Simulation summary

3C-CSi in #216, Au replacing Si (Au_Si), charge-neutral, N↑ − N↓ = 3 / r2SCAN + T-matrix and Boltzmann transport (remark: this method missed its lab check; leaves out scattering by the defect's spin or reorientation) / threshold defect concentration (lowering the lattice thermal conductivity at 300 K by 10%): 2.7e+18 cm⁻³ / threshold defect concentration (lowering the lattice thermal conductivity at 300 K by 50%): 4.4e+19 cm⁻³